First-principles data

When NiAl [C2/m] is calculated with DFT (r2SCAN), the speed of sound (longitudinal, polycrystalline) is 6.833 km s⁻¹, the transverse wave speed cT in a polycrystalline solid is 3.717 km s⁻¹ and the θD from the mean sound velocity is 540.4 K.
We ran SevenNet-0+D3(BJ) (machine-learned potential) on ordered In0.5Al0.25Ga0.25P0.25As0.75 [Cm] and found that its E_f is -0.28 eV/atom.
When VZn3 [P63/mmc] is calculated with DFT (PBEsol), the bulk elastic modulus is 127 GPa.
When Ca2CuO3 [Immm] is calculated with DFT (r2SCAN), the maximum first-shell O–neighbour separation r_max is 1.937 Å.
We ran PET-OMat-S+D3(BJ) (machine-learned potential) on LiCuS [Cmcm] and found that its V/N is 13.7 Å³/atom.
When Ti2Mo3WC3 [P3m1] is calculated with hybrid DFT (HSE06), the V/N is 12.3 Å³/atom.
When InB2P3 [P3m1] is calculated with WC, the calculated bandgap is 0.00 eV.
When L12 Ni3Al (uniaxially strained by +2% along [001]) is calculated with DFT (LDA), the min. optical phonon freq. at Γ (imag. as negative) is 214.2 cm-1.
We ran HISS on Mg5O2Te3 [I-4m2] and found that its V/N is 22.3 Å³/atom.
When Pb2Fe2OS2F2 [I4/mmm] ((001)-plane biaxial strain: -3%) is calculated with DFT (PBEsol), the V/N is 15.2 Å³/atom.
When Ca3RhC4 [C2/m] is calculated with DFT (PBEsol) (remark: without LO-TO splitting), the ω_max(Γ) is 1683 cm-1.
When Co2HfSi2 [I4/mmm] (+3% biaxial strain in the (100) plane) is calculated with DFT (PBEsol), the calculated bandgap is 0.00 eV.